Simulation summary

Crystal  Case  Method  Remark  Result
hydroxylated (101) face of α-cristobalite SiO2 with 4.9 OH nm⁻² present as single silanols  band of the symmetric Si-C stretch of CH3 bonded to Si (mixed with the symmetric Si-O stretch of O bonded to two Si; one mode per cell) at the reacting site before the step O-SiMe3* + SiH2(NEt2)2 → O-SiH2(NEt2)* + SiMe3(NEt2) (earlier: SiMe3(NMe2) binds at O-H and loses NMe2 as HNMe2), 1.6 nm² supercell  rev-vdW-DF2  -  average bond length for the stretching mode 1.871 Å
NH2/NH-terminated β-Si3N4(0001) (6.0 NH2 nm⁻², 6.0 NH nm⁻²)  band of the symmetric N-H stretch of weakly hydrogen-bonded NH2 bonded to Si (one mode per cell) at the reacting site after the step N-H* + Ru(EtCp)(dmpd) → N-Ru(EtCp)* + Hdmpd (dmpd = 2,4-dimethylpentadienyl), 1.5 nm² supercell  r2SCAN+rVV10  the product may have lower forms  average bond length for the stretching mode 1.014 Å; longitudinal interatomic force constant (Cartesian IFC) of the bond 40.5 eV/Å²; H···C hydrogen-bond length 2.59 Å